gallium monoarsenide (+3% biaxial strain in (001), no Poisson relaxation) was studied in r²SCAN, where its strain energy equals 19.70 meV atom⁻¹ and its average in-plane stress (tensile positive) equals 4.290 GPa.
Na3As-type trirubidium arsenide (space group P63/mmc, #194) (-1% (0001) biaxial strain) was studied in PBE, where its strain energy equals 0.744 meV atom⁻¹ and its average in-plane stress (tensile positive) equals -0.272 GPa.